| Crystal | System | Functional | Remark | Thermochemical reaction threshold ΔE(0 K) [eV] |
|---|---|---|---|---|
| electron-impact fragmentation of WH2Cl2 gas into the cation WHCl2⁺ and the atomic anion H⁻ | - | r2SCAN-D4//ωB97X-D3(BJ) | not checked against measurements | 10.29 |
| dissociative electron capture by gaseous RhF2(OH) to give RhF(OH) + F⁻ | - | B2GP-PLYP-D3(BJ)//ωB97X-D3(BJ) | not checked against measurements | -0.38 |
| gas-phase dissociative ionization e⁻ + Ir(acac)(chd) → Ir(acac) + chd⁺ + 2 e⁻ | acac: acetylacetonato, chd: 1,3-cyclohexadiene | r2SCAN-D4//ωB97X-D3(BJ) | not checked against measurements | 12.09 |
| the gas-phase ion-pair formation e⁻ + TiCl2I → TiClI⁺ + Cl⁻ + e⁻ | - | CCSD(T)//ωB97X-D3(BJ) | not checked against measurements | 8.91 |
| the gas-phase dissociative ionization e⁻ + LaMe2 → LaMe + CH3⁺ + 2 e⁻ | - | CCSD(T)//ωB97X-D3(BJ) | not checked against measurements | 12.20 |
| gas-phase dissociative electron attachment e⁻ + GeMe2(NH2) → GeMe2 + NH2⁻ | - | CCSD(T)//ωB97X-D3(BJ) | not checked against measurements; a structure keeps a stray imaginary mode | 1.80 |
| the gas-phase dissociative ionization e⁻ + In(NCO)3 → In(NCO)2⁺ + NCO + 2 e⁻ | - | r2SCAN-D4//ωB97X-D3(BJ) | not checked against measurements | 11.53 |
| gas-phase I⁺ formation via e⁻ + SeI → Se + I⁺ + 2e⁻ | - | PBE0-D3(BJ)//ωB97X-D3(BJ) | not checked against measurements | 12.49 |